DFT results

HSEsol predicts that PbCd2ZnSe4(010) surface (Cm, No. 8) (10.6 Å thick film) has an electron affinity of 3.8 eV.
r²SCAN gives LaAuAsH(11-20) surface (P3m1, No. 156) (10.8 Å thick film) an electron affinity of 3.9 eV.
HSE06 predicts that BeTlBr3(001) surface (C2/m, No. 12) (21.7 Å thick film) has an electron affinity of 2.6 eV.
AM05 predicts that the (11-20) surface of MgZn2SSe2 (P3m1) (6.0 Å film) has an electron affinity of 3.0 eV.